r2SCAN gives a Ga atom (bonded to 4 O; 2.53 Å from the defect) at interstitial H (charge +1; as a hydroxyl; nearest metals Ga at 2.5 Å, Ga at 2.6 Å, Ga at 3.1 Å, Ga at 3.4 Å and Ga at 3.5 Å) in Ga-Zn-O in the amorphous phase (Ga:Zn at. ratio 5:1) (remark: such values missed their lab check; a learned potential made the glass) a NQCC C_Q for Ga-71 of -18.8 MHz and an EFG tensor asymmetry of 0.83.
HSE06 on r2SCAN geometries gives a Ga atom (bonded to 4 O; 2.83 Å from the defect) at interstitial H (charge +1; as a hydroxyl; nearest metals Ga at 2.5 Å, In at 2.6 Å, Ga at 2.7 Å, Ga at 2.8 Å and In at 3.2 Å) in In-Ga-O in the amorphous phase (In:Ga at. ratio 1:2) (remark: such values missed their lab check; a learned potential made the glass) a NQCC C_Q for Ga-71 of -18.5 MHz.
HSE06 on r2SCAN geometries gives a Ga atom (neighbours O at 1.84, 1.85 and 1.85 Å; H at 1.54 Å; nearest metal Zn at 2.90 Å; 1.54 Å from the defect) at an O vacancy with one H 2.0 Å away (charge -1; as H on metal; the missing O was bonded to 1 In and 2 Ga; the metals nearest to the vacant site are Ga at 1.5 Å, In at 1.6 Å, Ga at 2.3 Å, Ga at 3.3 Å and Zn at 3.6 Å) in a-InGaZnO (In:Ga:Zn = 1:4:1) (remark: such values missed their lab check; a learned potential made the glass; metals trap two of the electrons, and in HSE06 such forms are almost never as stable as charge +1) a NQCC C_Q for Ga-71 of 24.2 MHz and an EFG tensor asymmetry of 0.88.